Computed values

compound  symmetry  functional  result
Sc2Co2Sn  Immm, no. 71  r²SCAN  abs(m_spin) on Sc (SOC) 0.31 Bohr magnetons; abs(m_spin) on Co (SOC) 1.24 Bohr magnetons; net spin magnetic moment including spin–orbit interaction 1.14 μB per formula unit
CoIr3  C2/m  r²SCAN  abs(m_spin) on Co (SOC) 1.93 Bohr magnetons
Co2Pt2O7  Fd-3m, no. 227  r2SCAN+U  abs(m_spin) on Co (SOC) 2.44 Bohr magnetons; net spin magnetic moment including spin–orbit interaction 4.06 μB per formula unit
Na2NiPtO4  P2/m  r2SCAN+U  abs(m_spin) on Ni (SOC) 1.69 Bohr magnetons
Ti2PdPt3  Cmmm, no. 65  r²SCAN  abs(m_spin) on Ti (SOC) 0.50 Bohr magnetons; net spin magnetic moment including spin–orbit interaction 1.25 μB per formula unit
ordered Cs0.5Rb1.5NpS3  C2/m, no. 12  r2SCAN+rVV10  abs(m_spin) on Np (SOC) 2.70 Bohr magnetons
U2Ni2Sn  P4/mbm, no. 127  r²SCAN  abs(m_spin) on U (SOC) 1.82 Bohr magnetons
RaLa2Mn2O7  I4/mmm, no. 139  r2SCAN+U  abs(m_spin) on Mn (SOC) 3.53 Bohr magnetons; net spin magnetic moment including spin–orbit interaction 8.00 μB per formula unit